Crystal; System; Method; Remark; N–Si bond length [angstrom]; N–Hf bond length to the adsorbate [angstrom]
β-Si₃N₄ (0001) facet functionalized with NH₂ at 6.0/nm² and NH at 6.0/nm²; "surface N atom (bonded to 2 Si, and to Hf of the adsorbate; 1.5 Å below the adsorbate-free surface's top heavy atom) beside the adsorbed product of the step Hf-N-H* + AlMe3 → Hf-N-AlMe2* + CH4 (earlier: HfCl4 binds at N-H and loses Cl as HCl, then NH3 replaces the grafted group's Cl with NH2, releasing HCl (three times)), coverage = 0.67/nm2"; r2SCAN+rVV10; the product may have lower forms; 1.68; 2.19